## SrCoMgGa2 (P4/mmm)
PBEsol+DMFT results
computed band gap: 0.00 eV

## hexagonal ZrBaAs₂ (P6₃/mmc), +1% biaxial strain in the (10-10) plane
hybrid DFT (HSE06) results
computed band gap: 0.00 eV

## monoclinic Al₄In₂PSb₅ (Cm), -1.2% biaxial strain in the (001) plane
DFT (r2SCAN) results
computed band gap: 0.73 eV

## orthorhombic C₁₂H₈O₄S₄ (C222₁), +2.4% biaxial strain in the (001) plane, other dimensions held
sX-LDA results
computed band gap: 1.99 eV